First-principles data

Ti$_{2}$SnO$_{6}$ (space group P4$_{2}$/mnm) | r²SCAN | electronic permittivity by r2SCAN 5.84